Computed values

amorphous Ga0.5Si0.5O1.27N0.32 on 4H-SiC
functional: r2SCAN with hybrid band edges
remark: a learned potential made the glass
hole injection barrier: 2.02 eV

crystalline Ti$_{3}$TaN$_{4}$ on top of a-Al$_{2}$O$_{3}$, with 4.5 O/nm² at the interface
functional: r2SCAN with HSE06 band edges
remark: a learned potential made the glass; doubtful
p-SBH: 3.217 eV

largely disordered Pt$_{3}$Y on top of a-HfO$_{2}$, with 4.5 O/nm² at the interface
functional: r2SCAN with HSE06 band edges
remark: a learned potential made the glass; doubtful
p-SBH: 2.968 eV

P-62m TaN(10-11)/I-43d Bi$_{4}$Ge$_{3}$O$_{12}$(110) contact
functional: r2SCAN+rVV10 with HSE06 band edges
remark: this method failed a lab check: a barrier's change between two metals on one substrate
p-SBH: 2.79 eV

crystalline Nb$_{3}$Ir on top of a-HfO$_{2}$, with 4.5 O/nm² at the interface
functional: r2SCAN with HSE06 band edges
remark: a learned potential made the glass; doubtful
p-SBH: 3.849 eV

largely disordered Pb3Ti on amorphous Al2O3 with 2 O/nm² between them
functional: r2SCAN with HSE06 band edges
remark: a learned potential made the glass; doubtful
p-SBH: 4.243 eV

crystalline Ti$_{3}$TaC$_{4}$ on top of a-Al$_{2}$O$_{3}$, with 7 O/nm² at the interface
functional: r2SCAN with HSE06 band edges
remark: a learned potential made the glass; doubtful
p-SBH: 4.231 eV

SnTa on top of a-ZrO$_{2}$
functional: r2SCAN with HSE06 band edges
remark: a learned potential made the glass; doubtful
p-SBH: 3.596 eV